Calculated properties

SrYAu₂Ga₂ in P3̄m1 was studied in BLYP, where its volume equals 24.7 Å³/atom.

Within r²SCAN, PbZn₃SSe₃ in Pmm2 is found to have a volume of 25.2 Å³/atom.

Within HSE06, Ag5Cu in Pmmm is found to have a volume of 16.8 Å³/atom.

Within rVV10, 1T-vanadium diselenide (+1% uniaxial strain along [0001]) is found to have a volume of 20.9 Å³/atom.